Simulation summary

Si DB (3 N back-bonds) with P on the Si site, Si₃N₄ on polar GaN, near-interface, amorphous Si₃N₄ on GaN(0001̄) (N face), interface no. 2, 5.1 Å from the interface into the Si₃N₄ / r2SCAN meta-GGA (remark: one site in one model; shallow levels aren't counted) / stable charge state q at EF = EV (GaN) 1 e / thermodynamically stable charge state at EF = E_CBM in GaN 0.00 e
oxygen vacancy (V_O) in the vicinity of the Al₂SiO₅/GaN(0001) interface, 3.3 Å on the Al₂SiO₅ side of interface 2 (N-face GaN(0001̄)/a-Al₂SiO₅), 1 Al + 1 Si coordinated site / r2SCAN meta-GGA (remark: one site in one model; shallow levels aren't counted; a nearby site is lower; a lower state of another sort isn't counted; includes a wider rearrangement of the stack; a lower structure may be missing) / stable charge state q at EF = EV (GaN) 2 e / thermodynamically stable charge state at EF = E_CBM in GaN 0.00 e
a Ga vacancy with added 3 H near the interface of Al2O3 on GaN(0001), 0.8 Å into the GaN from interface 1, the Ga face, (0001), of GaN against Al2O3 / HISS (remark: one site in one model; shallow levels aren't counted; the defect moves or rebonds away from this site; includes a wider rearrangement of the stack; its depth differs with its charge) / stable charge state q at EF = EV (GaN) 6 e / thermodynamically stable charge state at EF = E_CBM in GaN 0.00 e